| Compound | Space group | Case | Functional | Remark | Result | experimental value |
|---|---|---|---|---|---|---|
| ordered In0.5Ga0.5Sb | P3m1, trigonal | - | PBEsol+D3(BJ) | - | theoretical band gap 0.0 eV | In0.5Ga0.5Sb (alloy, F-43m): band gap 0.43 eV |
| MgFBr | P63/mmc, hexagonal | under uniaxial strain of +2.4% in the [1-100] direction, other dimensions fixed | PBEsol | - | hole mass (harmonic mean over directions) 1.604 m_e; energy relative to the unstrained cell 1.282 meV/atom; uniaxial stress, positive in tension 0.936 GPa | - |
| Fe4V4Ge7 | I4/mmm | - | PBE | - | largest spin moment on one atom 1.390 μB | - |
| BaCa2PbSe | P4/mmm, tetragonal | - | r2SCAN | doubtful: it includes the strain energy of another functional's geometry | energy of formation -1.1 eV/atom | - |
| ordered Mo0.5W0.5N | P4/mmm, tetragonal | in the ZrWN2 lattice | r2SCAN | - | density of states within about 0.2 eV of the Fermi level 0.757 states/eV per atom; mean Fermi velocity 5.042 10⁵ m/s | - |
| L12 LaPd3 | - | - | PBEsol | - | bulk modulus 131 GPa | - |
| tin monocarbide | P63mc, hexagonal | - | r2SCAN | - | lowest optical phonon at the zone centre (negative if imaginary) 78.20 cm⁻¹ | - |
| Hf5N5O2 | C2/m, monoclinic | (001) biaxial strain, ε = -1.6% | PBE | - | longest distance from Hf to its first shell of neighbours 2.456 Å; strain normal to the (001) plane 1.243 % | - |